Formula	Space group	Method	Theoretical E_gap [eV]	experimental value
rock-salt AgCl	Fm-3m	SCAN	1.34	band gap = 3.2 eV (298 K)